formula & case & method & electron affinity χ [eV] \\
\hline
wurtz-stannite Cu$_2$FeSiS$_4$(120) slab & terminated by CuS over FeS and CuS, from the bulk band edges & r²SCAN & 4.20 \\